According to r²SCAN on r²SCAN+rVV10 geometries, intact adsorbed AlCl3 on fluorinated m-HfO2(-111) at a coverage of 18.3 F atoms nm⁻² (coverage 0.76 per nm²) (remark: the surface is metastable, as it has a lower form; a bond of the surface opens) has an adsorption-induced vacuum level shift ΔE_vac (relative to the surface without adsorbate) of -0.21 eV.